Simulation summary

Crystal  Space group  Case  Functional  E_vac − EF [eV]
Ca2YGa8  Immm  (100) surface, ending in Ca2YGa8 over Ca2YGa8  r2SCAN  4.07